[rev-vdW-DF2//r2SCAN+rVV10] otherwise hydrogen-covered silicon (001)-(2×1) surface with SB steps in the rebonded configuration, reaction Si4H10(g) → Si2H5* + Si2H5* (dissociative adsorption) at two neighbouring rebonded atoms at a step's foot (bare Si and bare Si), periodic surface cell, 4.73 nm² (remark: not checked against measurements): adsorption energy prior to reaction, negative for binding = -0.94 eV, energy of reaction, from isolated reactants to product = -2.82 eV
[r2SCAN+rVV10] hydroxylated α-cristobalite SiO2(101) with 4.9 single silanols per nm², reaction O-MoCl4* + H2 → O-MoHCl3* + HCl (co-reactant's ligand exchange; following O-H* + MoCl5 → O-MoCl4* + HCl; the grafted Mo is bonded to one O of the surface), periodic surface cell, 1.63 nm² (remark: not checked against measurements): adsorption energy prior to reaction, negative for binding = -0.07 eV, reaction energy from separated reactants to separated products = 0.92 eV, reaction energy from separated reactants to adsorbed products, before desorption = 0.56 eV, energy of desorption of the gaseous product = 0.36 eV